DFT results

1. clean Cu(111) vs. amorphous SiO2 with 4.1 OH/nm², initial uptake of methoxo(methyl)bis(methylcyclopentadienyl)hafnium after the inhibitor (dimethylamino)trimethylsilane (100 Pa; a layer with a one-molecule gap in each cell wherever it stays), precursor at 10 Pa: transition-state theory on r2SCAN+rVV10 (no better than guessing on published processes) (remark: this method missed its lab check on sticking probabilities; first steps on ideal surfaces, not a film's selectivity; one patch of a glass that a learned potential made; the limits are for a further step that takes 1 s or no time; the reference surface relaxed to a lower form; the slab has a lower form; this approach missed its lab check on selectivity; uptake on Cu(111) may be too high; uptake on SiO2 may be too high) lower bound on log10(r_uptake on Cu(111) / r_uptake on SiO2) at 150 °C 2.5, lower bound on log10(r_uptake on Cu(111) / r_uptake on SiO2) at 250 °C 1.1, upper estimate of log10 of the uptake rate on Cu(111) relative to SiO2 at 150 °C 7.7, upper estimate of log10 of the uptake rate on Cu(111) relative to SiO2 at 250 °C 6.1